First-principles data

## Fm-3m NaCl(110)/Pnma Sb$_2$Se$_3$(101), fit 3
r2SCAN+rVV10 results
work of separation: 0.201 J/m²
shortest distance across: 3.18 Å
interface dipole: -0.0153 eV

## I4$_1$/amd HfSiO$_4$(101)/F-43m AlP(110)
r2SCAN+rVV10 with HSE06 band edges results
valence offset (film less substrate): -2.27 eV
conduction offset (film less substrate): 2.75 eV

## P-6m2 InSe(0001)/I4/mmm Ba$_2$ZrS$_4$(001)
r2SCAN+rVV10 results
work of separation: 0.309 J/m²
shortest distance across: 3.51 Å
interface dipole: 0.350 eV

## Pbam Ti9Se2(100) on Fm-3m Cu(110)
r2SCAN+rVV10 results
work of separation: 3.72 J/m²
shortest distance across: 2.40 Å
contact potential: -0.692 eV

## P63/mmc Mg(0001) on Pa-3 PdAs2(111)
r2SCAN+rVV10 results
work of separation: 2.04 J/m²
shortest distance across: 2.54 Å
contact potential: -0.657 eV

## P3$_1$21 BaZnO$_2$(01-12)/R-3m CuGaO$_2$(01-12)
r2SCAN+rVV10 results
work of separation: 1.21 J/m²
shortest distance across: 1.84 Å
interface dipole: -0.361 eV

## AuSe (2L)
r2SCAN+rVV10 results
normal stiffness: 66.1 GPa/nm
shear stiffness: 35.5 GPa/nm
gap between the layers' outermost nuclei: 1.59 Å

## monolayer TiS3 on VSe2
r2SCAN+rVV10 with HSE06 band edges results
remark: this method failed a lab check: a barrier's change between two contacts, against spectra
electron barrier: 0.504 eV
hole barrier: 0.612 eV

## Fm-3m Cu(111)/Cc Ga$_2$Se$_3$(010)
r2SCAN+rVV10 results
shortest distance across: 2.36 Å
interface dipole: 0.341 eV

## Fm-3m CdF$_2$(111)/C2/m Gd$_3$BiO$_3$(001)
r2SCAN+rVV10 results
work of separation: 1.28 J/m²
shortest distance across: 2.21 Å
interface dipole: 2.19 eV

## MgS0.875Se0.125/ZnSe on GaAs(001)
HSE06 + SOC results
electron barrier from the first layer into the second: -0.528 eV
hole barrier from the first layer into the second: -1.39 eV
theoretical first layer's gap: 4.23 eV
theoretical second layer's gap: 2.32 eV

## P-3m1 Nd$_2$O$_2$S(0001)/P6$_3$/mmc MoSe$_2$(0001)
r2SCAN+rVV10 results
work of separation: 0.361 J/m²
shortest distance across: 3.10 Å
interface dipole: -0.143 eV

## Cmcm YGe(001)/P-3m1 Ge$_2$As$_2$Te$_5$(0001)
r2SCAN+rVV10 results
remark: this method failed a lab check: work of separation
work of separation: 0.914 J/m²

## Ni(001) on SrSnO3(001) (orthorhombic perovskite structure)
r2SCAN+rVV10 results
remark: this method failed a lab check: a work of adhesion's change between two substrates
work of separation: 2.24 J/m²
work of adhesion (at most twice the metal's surface energy): 2.24 J/m²
contact angle: 103 degrees

## aluminium orthophosphate (space group P6$_2$22, hexagonal)
r2SCAN results
formation energy: -2.85 eV/atom
lab value: AlPO4 (phase not stated): formation enthalpy = -1733.8 kJ/mol (single crystal, 298 K)

## R-3m TlBiTe$_2$(0001)/F-43m GaAs(111)A, fit 2
r2SCAN+rVV10 results
work of separation: 0.284 J/m²
shortest distance across: 2.92 Å
interface dipole: -0.345 eV

## I4$_1$/amd CaCrO$_4$(100)/Cmcm CsCuO(010)
r2SCAN+rVV10 with HSE06 band edges results
valence offset (film less substrate): -2.89 eV
conduction offset (film less substrate): -1.52 eV

## Fm-3m Pt(110)/Cmcm YGe(010)
r2SCAN+rVV10 results
work of separation: 4.57 J/m²
shortest distance across: 2.45 Å
contact potential: 2.84 eV

## Fd-3m LaRu$_2$(111) deposited on P-4m2 HgCdTe$_2$(001) [zincblende (100)]
r2SCAN+rVV10 with HSE06 band edges results
remark: this method failed a lab check: a barrier's change between two metals on one substrate
electron barrier: -0.415 eV
hole barrier: 0.848 eV

## Imma Ca3GeO(121) on Ia-3 AgSbF6(110)
r2SCAN+rVV10 with HSE06 band edges results
valence offset (film less substrate): 3.31 eV
conduction offset (film less substrate): 0.580 eV

## P-62m Pd$_2$Si(11-21)/P4/mmm CoPt(101)
r2SCAN+rVV10 results
work of separation: 3.33 J/m²
shortest distance across: 2.35 Å
contact potential: -0.0468 eV

## Pnnm Ti$_2$Se(110)/F-43m AlP(110)
r2SCAN+rVV10 results
shortest distance across: 2.37 Å
interface dipole: -1.11 eV

## Pm-3m TmMg(110)/Pnma La$_2$TiO$_5$(010), fit 2
r2SCAN+rVV10 results
remark: this method failed a lab check: work of separation
work of separation: 1.57 J/m²

## I4/mmm Ba2ZrO4(001) on R-3m Bi2Se3(0001)
r2SCAN+rVV10 results
work of separation: 0.337 J/m²
shortest distance across: 3.07 Å
interface dipole: -0.943 eV

## P-3m1 SrMg2Bi2(0001) on R-3m Bi2Se3(0001)
r2SCAN+rVV10 with HSE06 band edges results
valence offset (film less substrate): 1.69 eV
conduction offset (film less substrate): 2.03 eV

## polar orthorhombic hafnia-structured ZrO$_2$(210)/Na(110) interface
r2SCAN+rVV10 results
spacing: 1.56 Å

## Gd$_3$Si$_5$/Si(001) interface
r2SCAN with HSE06 band edges results
remark: 4f levels left out
electron barrier: 0.290 eV
hole barrier: 0.829 eV

## 1L-YOI/1L-HfNI
r2SCAN+rVV10 with HSE06 band edges results
electron barrier from the lower sheet into the upper: 1.44 eV

## Fm-3m Au(100)/Pnma SrZrO$_3$(010)
r2SCAN+rVV10 results
shortest distance across: 2.34 Å
interface dipole: 1.32 eV

## Fd-3m ZrW$_2$(111)/P6/mmm NbAu$_2$(10-10)
r2SCAN+rVV10 results
work of separation: 5.75 J/m²
shortest distance across: 2.37 Å
contact potential: 0.924 eV

## Ti8ON7 (space group Fm-3m)
r2SCAN results
volume: 9.5 Å³/atom

## P-3m1 AgScSe2(0001) on R-3m YOF(0001), fit 2
r2SCAN+rVV10 with HSE06 band edges results
valence offset (film less substrate): 3.52 eV
conduction offset (film less substrate): -1.78 eV